Simulation summary

Crystal  Symmetry  Method  L* value  Color coordinate a*  b* (CIELAB color)  C*ab
Sr6PdPt2  P-31m  DFT-r2SCAN  77  1  22  22
CaRuBN  P4/nmm, No. 129  DFT-r2SCAN  77  8  -2  8
Sc3Pt2Zn9  Immm, No. 71  DFT-r2SCAN  81  0.00  11  11
Sc2PtCu2  Immm, No. 71  DFT-r2SCAN  76  2  9  9
Hf2Rh2Al  Immm, No. 71  DFT-r2SCAN  74  9  5  11
LaC2  C2/c  DFT-r2SCAN  81  -3  64  64
Mn3Ru4Al  Pmmm, No. 47  DFT-r2SCAN  79  1  -2  2
NbV2Mo3  P4/mmm, No. 123  DFT-r2SCAN  82  -2  3  3